Calculated properties

An In antisite on the Se site in Mg2In2Se5 (space group P-3m1, #164) (2d position, fractional coordinates 1/3, 2/3, 0.4, growth conditions that best promote this defect) was studied in r2SCAN+rVV10 with HSE06 band edges (remark: further charges may be stable), where its formation energy with Fermi level in mid gap equals 2.55 eV. Within r2SCAN+rVV10 with HSE06 band edges, an Al interstitial in dehydroxylated pyrophyllite (Al2Si4O11) (space group P-1, #2) is found to have a transition level above valence band (+3/+2) of 1.59 eV, a transition level below conduction band (+3/+2) of 4.52 eV, a transition level above valence band (+2/+1) of 1.93 eV, a transition level below conduction band (+2/+1) of 4.19 eV, a transition level above valence band (+1/0) of 4.99 eV and a transition level below conduction band (+1/0) of 1.13 eV. The (001) surface of GaAsO4 (space group C2221) (ending in half a plane of Ga over O, from the bulk band edges) was studied in HSE, where its electron affinity equals 4.4 eV. Within r2SCAN with HSE06 band edges, a Co interstitial defect in MgO (space group Fm-3m, #225) (remark: further charges may be stable) is found to have a unpaired electrons (charge +3) of 4, a unpaired electrons (charge +2) of 3, a unpaired electrons (charge +1) of 2, a unpaired electrons (charge 0) of 1 and a unpaired electrons (charge -1) of 0.00. The (100) surface of Sb2Se3 (space group P21/m) (ending in Se over SbSe, from the bulk band edges) was studied in r2SCAN+rVV10, where its electron affinity equals 4.6 eV. In the lab, Sb2Se3 (Pnma) shows an electron affinity of 4.15 eV. Within r2SCAN+rVV10, CuSbS3 (space group R-3, #148) is found to have a calculated layer band gap of 0.62 eV and a calculated layer band gap with spin-orbit coupling of 0.60 eV. Within HSE, the BaCu2Si2O7(001) surface (space group Pnma, #62) (terminated by 2 O over 2 Cu, from the bulk band edges) is found to have an ionization energy of 7.0 eV. Within PBE0, a substitutional Sc impurity at the Hf site complexed with a substitutional Y impurity at the Zr site in ordered Hf0.5Zr0.5O2 (space group Pc, #7) (long-range-ordered alloy) (remark: the host may rearrange around Sc_Hf–Y_Zr(+1); the host may rearrange around Sc_Hf(+1)) is found to have a binding energy (positive if they attract) (Sc_Hf(+1) + Y_Zr(0) → Sc_Hf–Y_Zr(+1)) of 0.92 eV. the ScAu2In(100) surface (space group Fm-3m, #225) (terminated by half a plane of Au over ScIn) was studied in r²SCAN, where its outer atoms move out from slab middle (Au) equals -0.22 Å. The (101) surface of BaMg12 (space group I4/mmm) (ending in Mg over BaMg4) was studied in r²SCAN, where its work function equals 3.3 eV. Within r²SCAN, the Na3NbS4(100) surface (space group Fdd2, #43) (terminated by half a plane of S over S, S, NaS, Na, NaNb, NaNb, Na, NaS, S, S, S, 2 S, S, Na, Nb, Na4S2, Nb, Na, S, 2 S, S, S, S, NaS, Na, NaNb, NaNb, Na, NaS, S, S, S, 2 S and S, from the bulk band edges) is found to have an electron affinity of 4.0 eV. Within HSE, InSeCl (space group P2_1/c, #14) is found to have a calculated layer band gap of 3.43 eV. ordered GeSe0.25S0.75 (space group P-1, #2) was studied in HSE, where its calculated layer band gap equals 2.34 eV. Within r²SCAN, a substitutional Si impurity at the As site complexed with an As vacancy defect in zinc blende GaAs is found to have a metastable transition level above valence band (+2/+1) of 0.18 eV, a metastable transition level above valence band (+1/0) of -0.08 eV, a metastable transition level above valence band (0/-1) of 0.88 eV and a metastable transition level above valence band (-1/-2) of 0.76 eV. Within HSE, the Y2(CN2)3(110) surface (space group C2/m, #12) (terminated by CN2 over Y, from the bulk band edges) is found to have an ionization energy of 6.4 eV. Within r²SCAN, the (001) surface of NdBO3 (space group Pnma) (ending in O over Nd) is found to have a surface energy of 1.2 J/m2. P on Si's site in ZrSiO4 (space group I41/amd) was studied in HSE (remark: some electrons of P_Si(-3) may be the host's own), where its net spin moment (charge -3) equals 0 μB. Within r²SCAN, the Zr2Ni2In(110) surface (space group P4/mbm, #127) (terminated by half a plane of In over Zr) is found to have a mean surface energy of 1.89 J/m² and a mean tensile surface stress averaged over directions of 1.6 N/m. F on S's site in Ag2AlBS4 (space group I-4) was studied in r2SCAN with HSE06 band edges, where its unpaired electrons (charge +1) equals 0.00, its unpaired electrons (charge 0) equals 1, its unpaired electrons (charge -1) equals 0.00 and its unpaired electrons (charge -3) equals 0.00. Within r2SCAN+U, the Mg2FeTeO6(001) surface (space group P1, #1) (terminated by Fe over 3 O, from the bulk band edges) is found to have an electron affinity of 3.7 eV. The (211) surface of CeRu4P12 (space group Im-3) (ending in P over CeRu2 and, on the other side, ending in P over P, P, P and Ru2P2) was studied in r²SCAN, where its mean surface energy equals 1.78 J/m² and its mean tensile surface stress averaged over directions equals 0.0 N/m. The (105) surface of Ca3Fe2O5Cl2 (space group I4/mmm) (ending in half a plane of Ca over O, from the bulk band edges) was studied in r2SCAN+U+rVV10, where its ionization energy equals 4.8 eV. the BaCoTeO6(001) surface (space group C2, #5) (terminated by half a plane of Ba over 3 O, from the bulk band edges) was studied in HSE, where its ionization energy equals 4.8 eV. Within r²SCAN, the Sr3In(BO3)3(11-20) surface (space group R-3, #148) (terminated by SrO over Sr, from the bulk band edges) is found to have an ionization energy of 4.4 eV.